DFT results

Compound; Symmetry; Case; experimental value; Functional; Remark; E_form [eV/atom]
cubic GaH3; Fd-3m; -; -; PBE; -; 0.24
monoclinic ordered Sn0.5Ge0.5O2; P21/m; -; -; PBEsol; -; -1.67
rhombohedral AlTaCSi; R3m; -; -; SevenNet-0 (machine-learned potential); doubtful: it relaxed to a cell whose proportions differ from the given one's by over 8%; -0.29
monoclinic InGaAl2Se6; Pm; -; -; PBEsol; -; -0.63
tetragonal NbWCr2N2; P4/nmm; -; -; SevenNet-l3i5 (machine-learned potential); -; -0.42
trigonal In3Ga3PAs5; P3m1; -; -; PBE; -; -0.26
tetragonal RuNiSi4; P4/mmm; -; -; PET-OMat-S (machine-learned potential); -; -0.35
tetragonal RbAlHf2O6; P4/mmm; -; -; PBE; -; -2.91
orthorhombic ordered Mg0.5Zn0.5O; Pmmm; -; -; PBEsol; -; -2.10
wurtzite ZnSe; P63mc; -; ZnSe (F-43m): formation enthalpy -38 kcal/mol (298 K); PET-MAD-S 1.6 (machine-learned potential); -; -0.87
orthorhombic WMo2Si6; C222; -; -; PET-OMAD-S+D3(BJ) (machine-learned potential); -; -0.63
orthorhombic LaTiGe2; Cmcm; -; -; LDA; doubtful: it includes the strain energy of another functional's geometry; -0.71
trigonal MoAu5; P-3m1; -; -; PBE; -; 0.28
rhombohedral PbSiGe3C5; R3m; -; -; PET-OMat-S (machine-learned potential); -; 0.58
tetragonal Rb4F2BrCl; P4/m; -; -; PBEsol; doubtful: it includes the strain energy of another functional's geometry; -2.22
trigonal Cu2Al3; P-3m1; -; -; PBEsol; doubtful: it includes the strain energy of another functional's geometry; -0.17
rhombohedral Cd4HgSSe4; R3m; -; -; PBE; doubtful: it includes the strain energy of another functional's geometry; -0.52
hexagonal AlCu; P-6m2; -; AlCu (η2, C2/m): formation enthalpy -39.9 kJ/mol; vdW-DF-cx; doubtful: it includes the strain energy of another functional's geometry; -0.12
Sr2SnTiO6; P4/mmm; -; -; MACE-MPA-0 (machine-learned potential); -; -2.81
rhombohedral GeBi2Te4; R3m; -; GeBi2Te4 (R-3m): formation enthalpy -149.8 kJ/mol (298 K, EMF); r2SCAN; doubtful: it includes the strain energy of another functional's geometry; -0.17
BiSbTe2Se; -; sheet; -; PET-OMat-S (machine-learned potential); -; -0.22
ZrSnN2Cl2; -; free-standing 2D crystal; -; BLYP; -; -0.92
orthorhombic La2Zn6SnGe2; Amm2; -; -; r2SCAN; -; -0.47
tetragonal KAgO; I4/mmm; -; -; MACE-MPA-0 (machine-learned potential); -; -0.90
trigonal In2GaN3; P3m1; -; -; PBE+D3(BJ); doubtful: it includes the strain energy of another functional's geometry; -0.08
Mo4Se3Te5; Pm; -; -; r2SCAN+rVV10; doubtful: it includes the strain energy of another functional's geometry; -0.37
rhombohedral NiAl6; R-3m; -; -; MACE-MPA-0 (machine-learned potential); -; -0.13
rhombohedral Hg5SSe2Te2; R3m; -; -; PET-MAD-S 1.6 (machine-learned potential); -; -0.21
Sb2Se3; -; free-standing 2D crystal; -; PET-OMat-S+D3(BJ) (machine-learned potential); -; -0.14
orthorhombic ordered ZnS0.8Se0.2; Imm2; -; -; LDA; doubtful: it includes the strain energy of another functional's geometry; -0.88
LaYO3; P21/m; -; -; PBE; -; -3.48
orthorhombic Li2La2Si3; Cmcm; -; -; PBEsol; -; -0.65